| compound | symmetry | system | theory | remark | result |
|---|---|---|---|---|---|
| baddeleyite-type hafnia | - | substitutional carbon on the oxygen site (C_O), 4-fold Hf-coordinated O site, mean distance 2.20 Å, total magnetic moment 1 μB for q = -1 and 0 μB for q = -2 | HSE06 | one charge is never the lowest (negative U); the host also self-traps holes; from an extrapolated curve; such barriers missed their lab check, and real ones can be far lower | classical barrier for hole capture at charge state -2 (configuration-coordinate diagram) 1.22 eV |
| β-silicon nitride | - | substitutional sulfur on the nitrogen site (S_N), on N bonded to 3 Si at 1.74 Å on average, magnetization 1 μB per cell at charge -2 and 0 μB per cell at charge -3, not the lowest-energy form at charge -3 | HSE06 | it has rearranged away from the named sites; one charge is never the lowest (negative U); such barriers missed their lab check, and real ones can be far lower | Eb,n (classical, CC diagram, q = -2 before capture) 0.02 eV; nonradiative electron capture barrier in the Marcus approximation, charge state -2 before capture 0.01 eV |
| low quartz (silicon dioxide) | - | interstitial copper atom (Cu_i), total spin moment of 0 μB in the +1 charge state and 1 μB in the 0 charge state | r2SCAN | one charge is never the lowest (negative U); one vibration describes it poorly; such barriers missed their lab check, and real ones can be far lower | classical barrier for hole capture at charge state 0 (configuration-coordinate diagram) 1.59 eV |
| alpha-aluminum oxide | - | substitutional ruthenium on the aluminum site (Ru_Al), total spin moment of 2 μB in the +1 charge state and 1 μB in the 0 charge state | DD-r²SCAN | from an extrapolated curve; such barriers missed their lab check, and real ones can be far lower | classical barrier for hole capture at charge state 0 (configuration-coordinate diagram) 1.63 eV |
| IGZO | P2/m, No. 10 | substitutional antimony on the gallium site (Sb_Ga), ordered cation arrangement, net magnetization 1 μB (q = +1), 0 μB (q = 0) | DD-r²SCAN | one charge is never the lowest (negative U); such barriers missed their lab check, and real ones can be far lower | Eb,n (classical, CC diagram, q = +1 before capture) 0.00 eV; nonradiative electron capture barrier in the Marcus approximation, charge state +1 before capture 0.01 eV; Marcus barrier height for hole trapping at the defect with charge 0 0.93 eV |
| silicon | - | selenium substitutional (Se_Si), total spin moment of 1 μB in the +1 charge state and 0 μB in the 0 charge state | r2SCAN | from an extrapolated curve; such barriers missed their lab check, and real ones can be far lower | Eb,n (classical, CC diagram, q = +1 before capture) 0.79 eV |
| zinc-blende InP | F-43m | interstitial H, net spin 1 μB at charge 0 and 0 μB at charge -1, in a metastable form at charge 0 | DD-r²SCAN | one charge is never the lowest (negative U); from an extrapolated curve; such barriers missed their lab check, and real ones can be far lower | classical barrier for hole capture at charge state -1 (configuration-coordinate diagram) 0.02 eV |
| gallium(III) nitride | - | substitutional gold on the gallium site (Au_Ga), total spin moment of 1 μB in the -1 charge state and 0 μB in the -2 charge state | HSE06 | from an extrapolated curve; such barriers missed their lab check, and real ones can be far lower | classical barrier for hole capture at charge state -2 (configuration-coordinate diagram) 1.85 eV |